Simulation summary

formula, system, method, remark, "minimum segregation energy over all sites, relative to a substitutional site in bulk NiSi (negative if bound) [eV]"
Cu substituting for Si at the (011) twin boundary in MnP-type NiSi, one solute atom per 0.66 nm², RPBE, not checked against measurements, 0.10